AgCs2F6Mn (Fm-3m)
functional: MACE-MPA-0 (machine-learned potential)
softest optical mode frequency at q = 0 (negative if unstable): -274.3 1/cm